{"compound": "LaSc2Se4", "space_group": "Cmcm, #63", "method": "r²SCAN", "magnitude of e²qQ/h at the Sc site [MHz]": 3.76, "max. NQR freq. (Sc) [MHz]": 0.804}
{"compound": "CsHoS2", "space_group": "P6_3/mmc, #194", "method": "r²SCAN+rVV10", "magnitude of e²qQ/h at the S site [MHz]": 0.395, "max. NQR freq. (S) [MHz]": 0.197}
{"compound": "Hf4Rh3Zn", "space_group": "I4/mmm, #139", "method": "r²SCAN", "magnitude of e²qQ/h at the Zn site [MHz]": 7.35, "max. NQR freq. (Zn) [MHz]": 2.20}
{"compound": "ScMnRh2", "space_group": "P4/mmm", "method": "r²SCAN", "magnitude of e²qQ/h at the Mn site [MHz]": 3.71, "max. NQR freq. (Mn) [MHz]": 1.11, "Rh-site Vzz [×10²¹ V/m²]": 0.80, "Rh quadrupolar asymmetry parameter ηQ": 0.00}